According to DD-RSH-CAM, Ga replacing Al in ordered In₀.₂₅Al₀.₇₅P in P4̄3m (ordered alloy) has an only thermodynamically stable charge state of 0.00 e.